{"compound": "OH-terminated α-cristobalite SiO2(101), 4.9 single SiOH/nm²", "system": "reaction O-H* + PO(OMe)3 → O-PO(OMe)2* + MeOH (first ligand exchange), 1.63 nm² cell", "method": "r2SCAN+rVV10", "product-state bond length of the newly formed P–O bond [Å]": 1.56}